[LDA (VWN)] Sr5BaN3H3 [P31m] (remark: doubtful: it includes the strain energy of another functional's geometry): ΔH_mix relative to Ba2NH (P-3m1) and Sr2NH (P-3m1) = 2.065 meV per atom